DFT results

r²SCAN predicts that AgBOF2 (P21/c) has a DOS effective mass md* of the conduction band of 0.58 m_0, an electron effective density of states (Nc) at room temperature of 1.1e+19 cm⁻³, a gap to the next-higher conduction band of 0.88 eV, a hole effective mass of 25 m_0, a density of states effective mass of holes of 16 m_0 and an effective density of states for holes at room temperature of 1.7e+21 cm⁻³.
r²SCAN predicts that InCr3S5 (C2/m) has a DOS effective mass md* of the conduction band of 4.8 m_0, an electron effective density of states (Nc) at room temperature of 2.6e+20 cm⁻³, a gap to the next-higher conduction band in the same spin channel of 0.01 eV, a hole effective mass of 3.9 m_0, a density of states effective mass of holes of 4.3 m_0 and an effective density of states for holes at room temperature of 2.2e+20 cm⁻³.
r2SCAN+rVV10 gives Ca5Sn2Te2 (Cmce) a DOS effective mass md* of the conduction band of 7.0 m_0, an electron effective density of states (Nc) at room temperature of 4.6e+20 cm⁻³, a gap to the next-higher conduction band of 0.00 eV, a hole effective mass of 2.5 m_0, a density of states effective mass of holes of 4.5 m_0 and an effective density of states for holes at room temperature of 2.4e+20 cm⁻³.
r2SCAN+rVV10 gives C3H5N7O7 (Pc) a DOS effective mass md* of the conduction band of 14 m_0, an electron effective density of states (Nc) at room temperature of 1.4e+21 cm⁻³, a gap to the next-higher conduction band of 0.00 eV, a hole effective mass of 16 m_0, a density of states effective mass of holes of 14 m_0 and an effective density of states for holes at room temperature of 1.2e+21 cm⁻³.